Computed values

At the N12 level, GeN2Zn [P6_3/mmc, #194] (remark: doubtful: the cell isn't fully relaxed) shows a N(E) within ~0.2 eV of EF of 0.160 states/eV per atom, an elastic tensor component C11 of 112.8 GPa, an elastic tensor component C12 of 55.99 GPa, an elastic tensor component C13 of 63.38 GPa, an elastic tensor component C33 of 388.9 GPa and an elastic tensor component C44 of -56.09 GPa.
According to GGA-PBEsol, CaIr2PSi [I4mm, #107] has a N(E) within ~0.2 eV of EF of 0.307 states/eV per atom, a Voigt–Reuss–Hill shear modulus of 101.8 GPa, a polycrystalline Young's modulus (Hill) of 253.0 GPa, an elastic tensor component C11 of 314.5 GPa, an elastic tensor component C12 of 134.0 GPa and an elastic tensor component C13 of 86.28 GPa.
At the rev-vdW-DF2+U+SOC level, GeInS [P4/nmm, #129] shows a N(E) within ~0.2 eV of EF of 0.359 states/eV per atom.
At the AM05 level, Al4AuPdY2 [Amm2, #38] shows a N(E) within ~0.2 eV of EF of 0.263 states/eV per atom.
According to GGA-PBEsol, VPd2Pt [P4/mmm] has a N(E) within ~0.2 eV of EF of 1.080 states/eV per atom, an average Fermi velocity of 2.326 10⁵ m/s, a spin polarisation of the electronic states near the Fermi level of 84.18 %, a Voigt–Reuss–Hill shear modulus of 106.6 GPa, a polycrystalline Young's modulus (Hill) of 277.6 GPa and an elastic tensor component C11 of 328.2 GPa.
At the r2SCAN+SOC level, Cu4GaY [Cmmm, #65] shows a N(E) within ~0.2 eV of EF of 0.445 states/eV per atom.
According to MS-B86bl, FeNi2RuY4 [I4/mmm, #139] has a N(E) within ~0.2 eV of EF of 0.406 states/eV per atom.
According to MS-B86bl, YScSi2 [Amm2] (on the lattice of YScGe2) has a N(E) within ~0.2 eV of EF of 0.549 states/eV per atom and an average Fermi velocity of 4.213 10⁵ m/s.
According to GGA-PBEsol, C2LaTa [R-3m, #166] has a N(E) within ~0.2 eV of EF of 0.270 states/eV per atom, an average Fermi velocity of 4.266 10⁵ m/s, a Voigt–Reuss–Hill shear modulus of 121.3 GPa, a polycrystalline Young's modulus (Hill) of 300.8 GPa, an elastic tensor component C11 of 326.1 GPa and an elastic tensor component C12 of 90.21 GPa.
At the GGA-PBEsol level, MoN [P6_3/mmc, #194] (+0.5% uniaxial strain along [0001]) shows a N(E) within ~0.2 eV of EF of 0.376 states/eV per atom, an elastic strain energy of 0.513 meV atom⁻¹ and a tension-positive uniaxial stress of 3.479 GPa.
According to r²SCAN, MnNi7 [Fm-3m, #225] (-0.75% biaxial strain in the (001) plane) has a N(E) within ~0.2 eV of EF of 0.895 states/eV per atom, a spin polarisation of the electronic states near the Fermi level of -69.22 %, a maximum spin magnetic moment on a single atom of 3.568 Bohr magnetons, an elastic strain energy of 0.952 meV atom⁻¹ and an avg. in-plane stress (+ = tension) of -1.998 GPa.
According to r2SCAN+rVV10, ordered Hf0.5Zr1.5GeN [P3m1, #156] (on the lattice of HfZr3Sn2N2) has a N(E) within ~0.2 eV of EF of 0.410 states/eV per atom.